MgPbS2 (P6_3mc, no. 186) | SCAN+rVV10 | average electron effective mass: 0.43 mₑ
Pb3SSe2 (C2/c, no. 15) | r²SCAN (remark: doubtful) | average electron effective mass: 0.16 mₑ
Hf2PtS3Se3 (P3m1, no. 156) | vdW-DF3-opt2 (remark: doubtful: the gap is so narrow that the bands may be inverted) | average electron effective mass: 0.42 mₑ
CsKTlTaSe4 (I222, no. 23) | mTASK | average electron effective mass: 1.71 mₑ
K2TlIn3Br6 (C2) | r²SCAN (remark: doubtful) | average electron effective mass: 0.47 mₑ
MgCdSi2Sb2As2 (C2) | GGA-PBEsol | average electron effective mass: 0.08 mₑ
alpha-lithium oxide, ε = +4.5% along [111], all other strain components zero | LDA | average electron effective mass: 0.51 mₑ
ordered Al0.25Ga0.75O (P1, no. 1) | GGA-PBEsol | average electron effective mass: 0.28 mₑ
RbCuS (Cmcm, no. 63) | LDA+U | average electron effective mass: 0.51 mₑ
LiTaO2 (P6_3/mmc, no. 194) | LDA (remark: doubtful) | average electron effective mass: 2.23 mₑ
LiAgTa2Se6 (R3, no. 146) | GGA-PBEsol | average electron effective mass: 0.39 mₑ
Pb5SSe2Te2 (R3m, no. 160) | HSE12s (remark: doubtful) | average electron effective mass: 0.15 mₑ
AgScS2 (I-42d, no. 122) | TASK | average electron effective mass: 1.12 mₑ
Pb3Hg3SeTe5 (Pmm2, no. 25) | r²SCAN | average electron effective mass: 0.28 mₑ
BaAl2SnO6 (P-3m1, no. 164) | SG4 | average electron effective mass: 0.39 mₑ
InAl2P2Sb (I-4m2, no. 119) | GGA-PBEsol | average electron effective mass: 0.19 mₑ
dicalcium silicate (Ca2SiO4) (Fddd, no. 70) | r²SCAN | average electron effective mass: 0.48 mₑ
MgCd4SeTe4 (Imm2) | GGA-PBEsol | average electron effective mass: 0.08 mₑ
MgPbSeS (P1) | rMS-RPBEl (remark: doubtful) | average electron effective mass: 0.50 mₑ
Sr3Cu2Mg2P4 (P-3m1, no. 164) | r²SCAN | average electron effective mass: 0.63 mₑ
MgAs2 (I4122) | GGA-PBEsol | average electron effective mass: 0.13 mₑ
Rb3NbO4 (Imm2, no. 44) | GGA-PBEsol | average electron effective mass: 0.58 mₑ
NaRhSSe (R3m, no. 160) | LMBJ | average electron effective mass: 0.50 mₑ
GaAlN2 (P3m1), on the lattice of InAlN2 | LDA | average electron effective mass: 0.18 mₑ
SrPbAlTaO6 (F-43m) | HLE17 (remark: doubtful) | average electron effective mass: 1.32 mₑ
Cd3Ga3Sb3SeS2 (Cm, no. 8) | r²SCAN | average electron effective mass: 0.08 mₑ
BaTiP2O8 (P-3m1, no. 164) | SOGGA11 (remark: doubtful) | average electron effective mass: 1.45 mₑ
FrRuF6 (R-3m, no. 166) | HSE03 (remark: doubtful) | average electron effective mass: 6.57 mₑ
Be4IrGa (F-43m, no. 216) | r²SCAN (remark: doubtful) | average electron effective mass: 0.43 mₑ
TiP2O6F2 (P-3, no. 147) | LDA (remark: doubtful) | average electron effective mass: 3.19 mₑ
CsAcSeTe (R3m, no. 160) | GGA-PBEsol | average electron effective mass: 0.49 mₑ
Sr3GeN3 (R-3) | optB88-vdW | average electron effective mass: 0.96 mₑ